TaNbPdSe6 (Cm) by r²SCAN+rVV10 -> volume 22.3 Å³ per atom